First-principles data

1. amorphous Si80Ca20 oxynitride with 39% N: r2SCAN+rVV10 (remark: a learned potential made the glass) density ρ 2.782 g/cm^3, modulus of elasticity 113 GPa, ⟨CN_cation⟩ 4.40, mean bond distance 1.891 Å, energy of formation -2.26 eV/atom
2. a-(ZrO2)0.659(Y2O3)0.117(TiO2)0.223: r2SCAN+rVV10 (remark: a learned potential made the glass) density ρ 5.212 g/cm^3, modulus of elasticity 132 GPa, ⟨CN_cation⟩ 6.45, mean bond distance 2.143 Å, energy of formation -3.65 eV/atom
3. a-(SiO2)0.573(Al2O3)0.17(MgO)0.257: r2SCAN+rVV10 (remark: a learned potential made the glass) density ρ 2.649 g/cm^3, modulus of elasticity 90.6 GPa, ⟨CN_cation⟩ 4.26, mean bond distance 1.778 Å, energy of formation -3.04 eV/atom
4. amorphous Fe74Nb14Co12: r²SCAN (remark: a learned potential made the glass) density ρ 7.997 g/cm^3, average coordination number 12.7, mean bond distance 2.637 Å, energy of formation 0.116 eV/atom
5. a-(In2O3)0.64(GeO2)0.246(Al2O3)0.114: r2SCAN+rVV10 (remark: a learned potential made the glass) density ρ 6.233 g/cm^3, modulus of elasticity 107 GPa, ⟨CN_cation⟩ 5.46, mean bond distance 2.086 Å, energy of formation -1.97 eV/atom
6. a-As19Te35Se41S5: r2SCAN+rVV10 (remark: a learned potential made the glass) density ρ 4.895 g/cm^3, modulus of elasticity 17.0 GPa, average coordination number 2.26, mean bond distance 2.542 Å, energy of formation 0.0430 eV/atom
7. a-Si38Te32Se30: r2SCAN+rVV10 (remark: a learned potential made the glass) density ρ 3.773 g/cm^3, modulus of elasticity 16.7 GPa, average coordination number 2.76, mean bond distance 2.412 Å, energy of formation -0.161 eV/atom
8. a-Ag20Ge9Si22Te49: r2SCAN+rVV10 (remark: a learned potential made the glass) density ρ 5.651 g/cm^3, modulus of elasticity 33.5 GPa, average coordination number 3.82, mean bond distance 2.711 Å, energy of formation 0.0451 eV/atom
9. amorphous Si67Li33 oxide: r2SCAN+rVV10 (remark: a learned potential made the glass) density ρ 2.354 g/cm^3, modulus of elasticity 70.5 GPa, ⟨CN_cation⟩ 3.91, mean bond distance 1.737 Å, energy of formation -2.86 eV/atom
10. amorphous W55Fe30B15 alloy: r²SCAN (remark: a learned potential made the glass) density ρ 14.93 g/cm^3, average coordination number 12.3, mean bond distance 2.678 Å, energy of formation 0.242 eV/atom
11. a-(Al2O3)0.476(TiO2)0.387(Y2O3)0.137: r2SCAN+rVV10 (remark: a learned potential made the glass) density ρ 3.741 g/cm^3, modulus of elasticity 129 GPa, ⟨CN_cation⟩ 5.18, mean bond distance 1.954 Å, energy of formation -3.36 eV/atom
12. a-Hf0.87Zr0.13O1.825N0.117: r2SCAN+rVV10 (remark: a learned potential made the glass) density ρ 8.919 g/cm^3, modulus of elasticity 148 GPa, ⟨CN_cation⟩ 6.33, mean bond distance 2.112 Å, energy of formation -3.58 eV/atom
13. a-(ZrO2)0.427(SiO2)0.292(HfO2)0.24(Ta2O5)0.042: r2SCAN+rVV10 (remark: a learned potential made the glass) density ρ 5.600 g/cm^3, modulus of elasticity 106 GPa, ⟨CN_cation⟩ 5.54, mean bond distance 2.003 Å, energy of formation -3.40 eV/atom
14. a-(ZnO)0.76(SnO2)0.24: r2SCAN+rVV10 (remark: a learned potential made the glass) density ρ 5.996 g/cm^3, modulus of elasticity 106 GPa, ⟨CN_cation⟩ 4.63, mean bond distance 2.013 Å, energy of formation -1.62 eV/atom
15. a-Ge25Sb24Te13.3Se37.7: a learned potential density ρ 5.127 g/cm^3, atom density 32.81 atoms/nm³, average coordination number 2.933
16. amorphous In53Al40Sn7 oxide: r2SCAN+rVV10 (remark: a learned potential made the glass) density ρ 5.630 g/cm^3, modulus of elasticity 124 GPa, ⟨CN_cation⟩ 5.27, mean bond distance 2.025 Å, energy of formation -2.35 eV/atom
17. a-(SiO2)0.767(Al2O3)0.111(ZrO2)0.122: r2SCAN+rVV10 (remark: a learned potential made the glass) density ρ 2.633 g/cm^3, modulus of elasticity 77.4 GPa, ⟨CN_cation⟩ 4.17, mean bond distance 1.707 Å, energy of formation -3.05 eV/atom
18. a-(TiO2)0.571(La2O3)0.243(Al2O3)0.186: r2SCAN+rVV10 (remark: a learned potential made the glass) density ρ 4.727 g/cm^3, modulus of elasticity 103 GPa, ⟨CN_cation⟩ 5.85, mean bond distance 2.160 Å, energy of formation -3.49 eV/atom
19. a-(Ta2O5)0.467(Al2O3)0.206(Bi2O3)0.196(TiO2)0.131: r2SCAN+rVV10 (remark: a learned potential made the glass) density ρ 7.058 g/cm^3, modulus of elasticity 91.7 GPa, ⟨CN_cation⟩ 5.44, mean bond distance 2.019 Å, energy of formation -2.80 eV/atom
20. a-(SiO2)0.913(Al2O3)0.087: r2SCAN+rVV10 (remark: a learned potential made the glass) density ρ 2.311 g/cm^3, modulus of elasticity 69.1 GPa, ⟨CN_cation⟩ 4.00, mean bond distance 1.639 Å, energy of formation -2.97 eV/atom
21. amorphous Fe40Co39B21 alloy: r²SCAN (remark: a learned potential made the glass) density ρ 7.790 g/cm^3, average coordination number 12.2, mean bond distance 2.436 Å, energy of formation 0.00922 eV/atom
22. amorphous Co78Hf6B16 alloy: r²SCAN (remark: a learned potential made the glass) density ρ 9.207 g/cm^3, average coordination number 12.2, mean bond distance 2.458 Å, energy of formation -0.0185 eV/atom
23. a-Ge29Sb30Te22S19: r2SCAN+rVV10 (remark: a learned potential made the glass) density ρ 5.194 g/cm^3, modulus of elasticity 28.3 GPa, average coordination number 2.91, mean bond distance 2.638 Å, energy of formation -0.00499 eV/atom
24. amorphous In33Ga29Zn21W17 oxide: r2SCAN+rVV10 (remark: a learned potential made the glass) density ρ 6.218 g/cm^3, modulus of elasticity 83.2 GPa, ⟨CN_cation⟩ 4.96, mean bond distance 1.993 Å, energy of formation -1.92 eV/atom